{"compound": "orthorhombic ZnInAlO₄", "space_group": "Cmcm", "method": "r²SCAN", "highest mode slope [cm-1/GPa]": 5.4, "highest mode Gruneisen parameter": 1.18, "least Gruneisen parameter of modes from 50 cm-1": -3.0, "bulk modulus [GPa]": 172}
{"compound": "monoclinic YBiTe₃", "space_group": "P2₁/m", "method": "r2SCAN+rVV10", "mean on site force constant (Y) [N/m]": 97, "mean on site force constant (Bi) [N/m]": 79, "mean on site force constant (Te) [N/m]": 75}
{"compound": "monoclinic Y₂Cu₂O₅", "space_group": "C2/m", "system": "at T = 300 K", "method": "r²SCAN", "lattice thermal conductivity [W/(m K)]": 3.2, "isotopically pure lattice thermal conductivity [W/(m K)]": 3.2, "lattice thermal conductivity in 100 nm grains [W/(m K)]": 2.5, "lattice thermal diffusivity [mm²/s]": 1.1, "isochoric heat capacity [MJ/(m³ K)]": 2.78, "heat capacity weighted anharmonic linewidth percent of frequency": 7.3}
{"compound": "MgMn2(PO4)2", "space_group": "P-1", "system": "at 600 K", "method": "r2SCAN+U", "lattice thermal conductivity (a) [W/(m K)]": 2.5, "lattice thermal conductivity (b) [W/(m K)]": 2.5, "lattice thermal conductivity (c) [W/(m K)]": 2.1}
{"compound": "wurtzite GaP", "space_group": "P63mc", "system": "at 600 K", "method": "r²SCAN", "frequency below which heat is carried in 100 nm grains (50%) [cm-1]": 95, "frequency below which heat is carried in 100 nm grains (90%) [cm-1]": 172}
{"compound": "orthorhombic DyCl₃ (dysprosium trichloride)", "space_group": "Cmcm", "system": "at T = 300 K", "method": "r2SCAN+rVV10", "lattice thermal conductivity (a) [W/(m K)]": 5.3, "lattice thermal conductivity (b) [W/(m K)]": 0.93, "lattice thermal conductivity (c) [W/(m K)]": 3.3}
{"compound": "orthorhombic MgZnSe₂", "space_group": "Pmn2₁", "system": "hole transport", "method": "r2SCAN+SOC", "highest power factor over relaxation time (300 K) [×10¹⁰ W/(m K² s)]": 6.8, "highest power factor over relaxation time (600 K) [×10¹⁰ W/(m K² s)]": 19, "highest power factor over relaxation time (900 K) [×10¹⁰ W/(m K² s)]": 35}
{"compound": "Sr6YRh(BO3)6", "space_group": "R-3", "system": "at 600 K", "method": "r²SCAN", "lattice thermal conductivity (a) [W/(m K)]": 1.2, "lattice thermal conductivity (b) [W/(m K)]": 1.2, "lattice thermal conductivity (c) [W/(m K)]": 1.5}
{"compound": "Ba2HoTaO6", "space_group": "I4/m", "system": "electrons", "method": "r2SCAN+SOC", "Seebeck coefficient at 300 K (doping 1e+18 per cm³) [μV/K]": -545, "Seebeck coefficient at 300 K (doping 1e+19 per cm³) [μV/K]": -351, "Seebeck coefficient at 300 K (doping 1e+20 per cm³) [μV/K]": -184, "Seebeck coefficient at 300 K (doping 1e+21 per cm³) [μV/K]": -74}
{"compound": "monoclinic Ca₂CdTeO₆", "space_group": "P2₁/c", "system": "at T = 300 K", "method": "r²SCAN", "lattice thermal conductivity within one 100 nm grain (a) [W/(m K)]": 2.0, "lattice thermal conductivity within one 100 nm grain (b) [W/(m K)]": 2.1, "lattice thermal conductivity within one 100 nm grain (c) [W/(m K)]": 1.9}
{"compound": "tetragonal Cd₄BeSe₅", "space_group": "I-4", "method": "r2SCAN and r2SCAN+rVV10", "largest Pockels coefficient [pm/V]": 3.49, "largest n3r [pm/V]": 56.1, "largest n3r over the permittivity along the field [pm/V]": 5.75}
{"compound": "Li2PbGeS4", "space_group": "I-42m", "lab value": "band gap = 2.41 eV (tetragonal)", "method": "r²SCAN", "calculated band gap [eV]": 2.64}